Simulation summary

U$_{4}$Re$_{7}$Si$_{6}$ (Im$\bar{3}$m), neutral silicon-site vacancy, relative to the pure elements, supercell of 34 atoms / MACE-MPA-0 (machine-learned potential) / ΔE$_{f}$: 3.03 eV
SnC (R-3m), (11-20) surface, 3.5 Å film / r2SCAN+rVV10 / theoretical bandgap energy: 0.00 eV
RuGa (P4/mmm), neutral Ru-on-Ga antisite, under -1.5% of biaxial strain in the (001) plane, 32-atom cell / LAK / DOS within ~0.4 eV of E$_{F}$: 0.824 states/eV per atom
Pt$_{5}$Al (P4/mmm), (101) slab, d$_{slab}$ = 10.8 Å / HSE06 / DOS within ~0.2 eV of E$_{F}$: 0.588 states/eV per atom
Ga6Se5S (Cm), sheet, 2 layers / PBEsol+D3(BJ) (remark: doubtful) / ionization energy: 5.42 eV
In$_{2}$S$_{3}$ (Fddd), neutral indium-site vacancy (site 2 of 2), S-rich limit, 40-atom supercell / r2SCAN+D4 (remark: doubtful: it includes the strain energy of another functional's geometry) / ΔE$_{f}$: 3.54 eV
Sc$_{2}$In$_{2}$Al$_{3}$N$_{7}$ (Cm) / HSE06+BSE / RI at 589 nm (incl. excitons): 2.675
Ta4Mo, (001) film, about 8 Å thick ({100} on the underlying cubic axes) / HSE06 / DOS within ~0.2 eV of E$_{F}$: 0.701 states/eV per atom
ScInW$_{2}$O$_{8}$ (P$\bar{3}$m1) / N12 / theoretical bandgap energy: 3.58 eV
Zn$_{2}$SiF$_{8}$ (C2/m), sulfur on the fluorine site (2-fold site), 1 in every 24 substituted / r2SCAN / net spin magnetization integrated over the cell: 1 μ_B / max. atomic spin moment m$_{s}$: 0.502 μ_B
WMoS2Se2 (Pmn21), Ta substituting for W, 1 in 4 / r2SCAN+rVV10 / substitution energy: -0.82 eV
ordered In$_{2}$SSe$_{1.5}$Te$_{0.5}$ (Pm) / HSE06+D3 / mean spacing of neighbouring layers: 9.847 Å
La$_{2}$Rh$_{3}$Co$_{2}$B$_{4}$ (Fmmm), neutral rhodium on the lanthanum site, relative to the pure elements, supercell of 33 atoms / r2SCAN+rVV10 / ΔE$_{f}$: 1.92 eV
Cd2SnO4 (Pbam) / vdW-DF-cx / theoretical smallest valence-to-conduction band gap at the same k-point: 0.576 eV
Ca$_{2}$Pd$_{4}$InSn (P$\bar{3}$m1) / SevenNet-l3i5 (machine-learned potential) / C$_{44}$: 23.68 GPa / Voigt-Reuss-Hill Poisson ratio ν$_{VRH}$: 0.334 / longitudinal wave speed c$_{L}$ in a polycrystal: 3.726 km s⁻¹ / shear sound speed (polycrystalline): 1.859 km s⁻¹ / Debye temperature from elastic wave velocities: 224.5 K
CoFe (Pm$\bar{3}$m), (110) slab, d$_{slab}$ = 4.0 Å / LDA / DOS within ~0.2 eV of E$_{F}$: 0.863 states/eV per atom / spin polarization near E$_{F}$: -41.95 % / max. atomic spin moment m$_{s}$: 2.712 μ_B / E$_{MCA}$ (positive: easy axis, negative: easy plane): 0.033 meV/atom / magnetocrystalline anisotropy energy per unit film area (positive for an easy axis): 0.195 mJ/m² / M$_{orb}$ for the most magnetic atomic species: 0.064 μ_B